When Sr3PbSeS3 (P4/mmm) is calculated with r2SCAN+rVV10, the enthalpy of formation is -2.01 eV/atom. We ran r2SCAN+U on CuPd3O4 (Cmmm) and found that its enthalpy of formation is -0.71 eV/atom. When Bi8Se (P-3m1) is calculated with r2SCAN+rVV10, the enthalpy of formation is 0.01 eV/atom. We ran r2SCAN on Fe5Co3 (Im-3m) and found that its enthalpy of formation is -0.18 eV/atom. We ran r2SCAN on ZnGa3Al2As6 (P31m) and found that its enthalpy of formation is -0.42 eV/atom. We ran r2SCAN on Ge2As2S7 (P-1) and found that its enthalpy of formation is -0.29 eV/atom. We ran r2SCAN+rVV10 on Sc3OsC4 (Immm) and found that its enthalpy of formation is -0.57 eV/atom. When KHI2 (C2/m) is calculated with r2SCANh, the enthalpy of formation is -0.83 eV/atom. When Cu2ZnGeTeS3 (Cm) is calculated with HSE06, the enthalpy of formation is -0.48 eV/atom. We ran r2SCAN on Mg6Ga2N (P4/mbm) (no spin) and found that its enthalpy of formation is -0.32 eV/atom. When Ga2GeAs2 (R3m) is calculated with r2SCAN, the enthalpy of formation is -0.35 eV/atom. When Zn3MoO6 (R3) is calculated with r2SCAN, the enthalpy of formation is -1.78 eV/atom. When Sc2Ti5O13 (C2/c) is calculated with r2SCAN, the enthalpy of formation is -3.44 eV/atom. When NaAuSb2 (Pna2_1) is calculated with HSE06, the enthalpy of formation is -0.26 eV/atom. When (NO)(BF4) (P212121) is calculated with HSE06+D3, the enthalpy of formation is -2.00 eV/atom. We ran r2SCAN+rVV10 on TlNbSe3 (Pnma) and found that its enthalpy of formation is -0.76 eV/atom.